Computed values

SiF3I(a) → SiF2I(a) + F(a) on the Si-terminated (10-12) face of TaSi2 was studied in RPBE//rev-vdW-DF2 (remark: not checked against measurements), where its surface reaction energy ΔE, each adsorbate in its own cell equals -0.26 eV. Within DFT-r2SCAN, Rb2SbBr6 in Fm-3m (r2SCAN structure) (remark: without dispersion, so weakly bound layers or chains may lie too far apart) is found to have a product of bulk resistivity and electron mean free path, ρ₀λ, for constant mean free path of 65.1 ×10⁻¹⁶ Ω m². tetragonal (P42/nmc) ZrO2 (stress-free) was studied in DFT (LDA) (remark: the same calculation in r2SCAN+rVV10 missed its lab check), where its ε_r^S (static, mean) equals 40.2, its ε_min^S (static, smallest principal value) equals 20.1, its middle eigenvalue of the static dielectric tensor at fixed strain equals 49.8 and its maximum principal value of the clamped static dielectric tensor (constant strain) equals 50.6. scission of the bond between Al and CH3CH(CH2)CH3 in Al(CH3CH(CH2)CH3)2(acac)* giving Al(CH3CH(CH2)CH3)(acac)* + CH3CH(CH2)CH3* on the Al/Sc-terminated Al3Sc(111) slab (acac: acetylacetonate) was studied in r2SCAN+rVV10//rev-vdW-DF2 (remark: the same calculation in rev-vdW-DF2 missed its lab check), where its activation barrier relative to the adsorbed reactant equals 1.25 eV and its apparent activation energy relative to the gas-phase reactant equals -0.45 eV. Within HSE06 on r2SCAN geometries, an O atom (bonded to 3 Ga; 3.52 Å from the defect) at interstitial H (charge -1; as H on metal; nearest metals Ga at 1.5 Å, Ga at 3.0 Å, Ga at 3.1 Å, Ga at 3.1 Å and Ga at 3.2 Å) in Ga2O3 in the amorphous phase (remark: such values missed their lab check; a learned potential made the glass; usually not the lowest form at this charge; the sign means little, as η is near 1) is found to have a NQCC C_Q for ¹⁷O of 4.66 MHz. gaseous BrF4⁺ (cation of: bromine tetrafluoride) was studied in ωB97M-V//ωB97X-D3(BJ), where its spin multiplicity of the lowest electronic state equals 1. Al-site Cu in YAl3N4 in Cm (an ordered alloy, on the 2a site with 4 N neighbours at a mean 1.96 Å) was studied in DFT-HSE06 (remark: less sure for a partly filled d or f shell; the host's gap may be too narrow; this method missed its lab check), where its (3+/−) charge transition level above the VBM equals 0.80 eV, its (3+/−) charge transition level below the CBM equals 2.94 eV, its (−/2−) charge transition level above the VBM equals 2.22 eV and its (−/2−) charge transition level below the CBM equals 1.52 eV. An O atom (bonded to 2 In and 2 Zn; 3.78 Å from the defect) at an O vacancy (charge 0; the missing O was bonded to 1 In, 1 Ga and 2 Zn; nearest metals Ga at 1.5 Å, In at 1.9 Å, Zn at 2.2 Å, Zn at 2.5 Å and In at 3.5 Å) in amorphous InGaZnO4 generated with a cooling rate of 270 K/ps was studied in HSE06 on r2SCAN geometries (remark: such values missed their lab check; a learned potential made the glass), where its NQCC C_Q for ¹⁷O equals 3.37 MHz. D0a NbNi3 (r2SCAN structure, axes a < c < b) was studied in PBEsol + Boltzmann transport with a constant mean free path (remark: the same calculation in r2SCAN missed its lab check; so anisotropic that a polycrystal's value can lie far from the mean), where its apparent carrier density 1/(e·abs(⟨R_H⟩)) at 295 K equals 3.53 ×10²² cm⁻³ and its μ_H(295 K) per nm of mean free path equals 1.34 cm²/(V s). The etch step (*O)Si(CH3)3 + HF(g) → *OH + SiF(CH3)3(g) (HF breaking the last Si-O back bond) on hydroxylated (101) face of α-cristobalite (SiO2) bearing 4.9 Q³ silanols per nm² (1.63 nm² cell) was studied in rev-vdW-DF2//r2SCAN+rVV10 (remark: r2SCAN+rVV10 missed its lab check on barriers; a lower path may exist), where its reaction barrier measured from the adsorbed initial state equals 1.37 eV, its transition-state energy relative to the separated reactants equals 0.71 eV and its activation energy of the reverse reaction starting from the adsorbed products equals 1.36 eV. P bound to a monovacancy in W in Im-3m (P next to 14 W, including the vacancy's formation, P taken from P2 gas) was studied in RPBE on rescaled r2SCAN geometries (remark: not checked against measurements), where its solution energy E_sol excluding zero-point energy equals 0.66 eV and its ZPE-corrected solution energy (ZPE from r2SCAN) equals 0.66 eV. the gas-phase reaction Si(NMe2)(OMe)3 → Si(NMe2)(OMe)2 + OMe was studied in CCSD(T)//PBE0-D3(BJ) (remark: not checked against measurements), where its bond-breaking enthalpy at 298 K equals 517.5 kJ mol⁻¹. The initial uptake of (2,4-dimethylpentadienyl)(ethylcyclopentadienyl)ruthenium after the inhibitor trimethoxy(propyl)silane (100 Pa; a layer with a one-molecule gap in each cell wherever it stays) on bare Ru(0001) versus amorphous SiO2 with 4.1 OH per nm² (precursor at 10 Pa) was studied in transition-state theory on rev-vdW-DF2//r2SCAN+rVV10 (no better than guessing on published processes) (remark: this method missed its lab check on sticking probabilities; first steps on ideal surfaces, not a film's selectivity; one patch of a glass that a learned potential made; the limits are for a further step that takes 1 s or no time; the slab has a lower form; this approach missed its lab check on selectivity; uptake on SiO2 is rough), where its lower bound on log10 of the ratio of uptake rates, Ru(0001) to SiO2, at 150 °C equals 0.1 and its upper limit of the common logarithm of the uptake rate on Ru(0001) divided by that on SiO2, 150 °C equals 9.6. Within HSE06 (relaxed in HSE06), an O vacancy holding one H in amorphous In-Ga-Zn oxide (In:Ga:Zn = 5:1:3) (Fermi level at the conduction band minimum, against ½O2 and ½H2) (remark: a learned potential made the glass; not checked against measurements; some of its traps are shallow in r2SCAN, and may ionise in a larger cell) is found to have a root-mean-square deviation of the formation energy from its site average, charge -1 of 0.36 eV. Within optB88-vdW//rev-vdW-DF2, CH3C* dissociation into CH3* and C* on Ru(10-11) (remark: the same calculation in rev-vdW-DF2 missed its lab check) is found to have an activation barrier relative to the adsorbed reactant of 1.34 eV. The reaction Hhfac → hfac* + H* (by O-H scission; Hhfac = hexafluoroacetylacetone (enol)) on bare Cu(111) slab (0.88 nm² cell, gas at 10 Pa) was studied in transition-state theory on rev-vdW-DF2//r2SCAN+rVV10 (remark: this method missed its lab check on sticking probabilities), where its Arrhenius activation energy for reaction from the adsorbed state (250 °C) equals 0.39 eV, its decadic logarithm of the rate coefficient in s⁻¹ for reaction out of the adsorbed state at 250 °C equals 10.4, its log10(k_rev/s⁻¹) at 250 °C equals 5.3 and its lg of the reactive collision probability at the surface at 250 °C equals -7.1. Within PBE0-D3(BJ), the gas-phase reaction Rh(cod)Cp → Rh(cod) + Cp (cod: 1,5-cyclooctadiene) (remark: not checked against measurements) is found to have a heat of reaction, ΔH, at 298 K of 381.9 kJ mol⁻¹ and a reaction entropy at 298 K and 1 bar of 206 J/(mol K). Within LAK on r2SCAN geometries, 3C-SiC:P (F-43m, [P] = 3.0×10²¹ cm⁻³, 6.25% of Si sites) (periodic array of neutral dopants, at the undoped r2SCAN lattice, no spin-orbit coupling) (remark: not checked against measurements) is found to have a doped-to-undoped band velocity ratio at the Fermi surface, corrected for supercell band folding of 0.98, a spectral weight of the band crossing E_F after unfolding of 98 %, a P band character at E_F of 9.6 % and a contribution of the replaced host atom to the band at the Fermi surface before doping of 4.8 %. Within transition-state theory with Eckart tunneling on ωB97M-V//ωB97X-D3(BJ), the gas-phase ligand exchange WCl6 + Al(CH3)3 → W(CH3)Cl5 + Al(CH3)2Cl (remark: not checked against measurements) is found to have a log10(k_∞/k_coll) at 100 °C of -14.4, a log10(k_∞/k_coll) at 200 °C of -12.5, a log10(k_∞/k_coll) at 300 °C of -11.3 and a log10(k_∞/k_coll) at 400 °C of -10.4. Within r2SCAN+rVV10, the etch step (*Ge)2(*SiH)GeH + HF(g) + HF(g) → (*Ge)2(*SiH)GeF + HF(g) + H2(g) (HF replacing H, with a second HF as the proton's relay) on Si0.5Ge0.5(100)-(2×1), with one H on each dimer atom (1.22 nm² cell) (remark: one random arrangement of the alloy) is found to have a length of the newly formed Ge-F bond in the product of 1.76 Å. Within BEEF-vdW on rescaled rev-vdW-DF2 geometries, B in place of one Ti atom 1.1 Å below the Si/Ti-terminated Ti5Si3(0001) surface (B relaxes off the site) (remark: the same calculation in rev-vdW-DF2 missed its lab check on pure metals) is found to have a B-on-Ti defect formation energy E_f (chemical potentials: gas-phase BH3 − 3/2 H2 for B, elemental solid for Ti) of 2.13 eV and an impurity segregation energy, E(this site) − E(same site type 3.8 Å deep) of 0.04 eV. cyclo[CCHCH(O)CHCH]* + * → cyclo[CCCH(O)CHCH]* + H* over Ir(211) was studied in harmonic transition-state theory on optB88-vdW//rev-vdW-DF2 (remark: the same calculation in rev-vdW-DF2 missed its lab check on barriers), where its base-10 logarithm of the forward reaction rate constant in s⁻¹ at 200 °C equals 5.6, its base-10 logarithm of the forward reaction rate constant in s⁻¹ at 300 °C equals 7.0, its base-10 logarithm of the forward reaction rate constant in s⁻¹ at 400 °C equals 7.9 and its log10 k_b (s⁻¹ per site, unit coverages) at 300 °C equals 4.3. Within LAK on r2SCAN geometries, an O atom (bonded to 2 In and 1 Ga; 2.84 Å from the defect) at interstitial H (charge -1; as H on metal; nearest metals In at 1.9 Å, In at 2.1 Å, In at 3.0 Å, Zn at 3.3 Å and Ga at 3.6 Å) in amorphous In-Ga-Zn-O (In:Ga:Zn = 4:2:3) (remark: such values missed their lab check; a learned potential made the glass; usually not the lowest form at this charge) is found to have a NQCC C_Q for ¹⁷O of 5.67 MHz. PH3 adsorbed on Si(100)-(2×1) with Cl-Si-Si-Cl surface dimers (one Cl per dimer atom) (1.18 nm² cell) was studied in transition-state theory on HSE06-D3(BJ)//r2SCAN+rVV10 (remark: not checked against measurements), where its Arrhenius desorption activation energy of the intact molecule at 250 °C equals 0.07 eV, its lg(k_des/s⁻¹), molecular desorption, T = 150 °C equals 12.5, its lg(k_des/s⁻¹), molecular desorption, T = 250 °C equals 12.7, its lg(k_des/s⁻¹), molecular desorption, T = 350 °C equals 12.8 and its lg(k_des/s⁻¹), molecular desorption, T = 450 °C equals 12.8.